* CaNbO4 in P-1, (110) surface, 7.5 Å film: TASK electron affinity (EA) 2.14 eV
* Mg3PtAl3Ge2 in P-62m, (10-10) surface, 5.8 Å film: HSE06 calculated energy gap 0.00 eV
* eta-Fe5Si3, iridium replacing iron (8-fold site), 1 in 20: PBEsol unit-cell edge length a 6.637 angstrom, c 4.685 angstrom, mean dopant-site bond length (CN = 8) 2.423 angstrom, atomic volume change ΔΩ/Ω0 2.180 %
* Cr2W6V3(110) surface in C2/m, 8.5 Å film: r²SCAN D(E) averaged from about 0.2 eV below to about 0.2 eV above EF 0.764 states/eV per atom
* CsCl-type AlIr, cobalt replacing iridium, 1 in 16: revTPSS D(E) averaged from about 0.4 eV below to about 0.4 eV above EF 0.218 states/eV per atom, spin polarisation of the electronic states near the Fermi level 24.33 %, M_tot per cell 1.386 μ_B, largest local spin magnetic moment μ_spin 1.056 μ_B
* ZnCu4Mg5 in P4/mmm: PBEsol compression modulus 72 GPa
* ScHf5N6 in C2/m, neutral Hf vacancy (site 1 of 3), 36-atom cell: PBEsol D(E) averaged from about 0.4 eV below to about 0.4 eV above EF 0.205 states/eV per atom
* In2Ga2S3Te in P3m1: rVV10 calculated energy gap between occupied and unoccupied states 0.180 eV
* Ag8Sc(100) surface in I4/mmm, 8.6 Å film: HSEsol work function φ 4.32 eV
* Mo3Ta3C5N in P2: HSE06 D(E) averaged from about 0.4 eV below to about 0.4 eV above EF 0.404 states/eV per atom, ΔH_mix relative to TaMoN2 (Pmm2) and TaMoC2 (Pmm2) -54.1 meV per atom
* UCdO4 in R-3m, Ag substituting for Cd, 1 in 4: mBEEF M_tot per cell 1 μ_B, largest local spin magnetic moment μ_spin 0.453 μ_B
* Pb7Se2Te5 in P-1, antimony replacing lead (site 1 of 4), 1 in 14: r²SCAN unit-cell edge length a 4.567 angstrom, unit-cell parameter b 7.840 angstrom, c 13.65 angstrom, atomic volume change ΔΩ/Ω0 -0.072 %
* Zn4HgMgTe6 in Cm: LDA (remark: doubtful: it includes the strain energy of another functional's geometry) enthalpy of formation -0.40 eV per atom
* PtTiO4(100) surface in I41md, 9.7 Å film: HSE12+SOC (remark: doubtful: the k-points may have missed a band edge, or a crossing of bands) calculated energy gap 0.29 eV
* Al7Ag4 in C2/m: HSE06 (remark: doubtful: it includes the strain energy of another functional's geometry) enthalpy of formation -0.03 eV per atom
* PdPt5Te12 in C2/m: BEEF-vdW (remark: doubtful: it includes the strain energy of another functional's geometry) enthalpy of formation -0.31 eV per atom